trigonal Hg$_{5}$MgS$_{4}$Te$_{2}$ [P3m1]
functional: MACE-MPA-0 (machine-learned potential)
bulk modulus B: 41 GPa

trigonal Hf$_{2}$SnS$_{4}$Se$_{2}$ [P$\bar{3}$m1]
functional: MACE-MPA-0+D3(BJ) (machine-learned potential)
bulk modulus B: 35 GPa

monoclinic CdHgZn$_{2}$S$_{4}$ [Cm]
functional: Stillinger-Weber (force field)
bulk modulus B: 78 GPa

tetragonal ScRuCo$_{2}$C [P4/mmm]
functional: PET-OMat-S (machine-learned potential)
bulk modulus B: 205 GPa

Pb2BiInS5 [Cmc21]
functional: PBEsol
bulk modulus B: 44 GPa

monoclinic Cs$_{2}$MgPbSeS$_{3}$ [Cm]
functional: SevenNet-l3i5 (machine-learned potential)
bulk modulus B: 16 GPa

orthorhombic Cs$_{2}$Rb$_{2}$NaAg$_{3}$S$_{4}$ [Fmm2]
functional: PBEsol
bulk modulus B: 25 GPa

intermetallic ScRhPt2 [P4/mmm]
functional: PBEsol
bulk modulus B: 224 GPa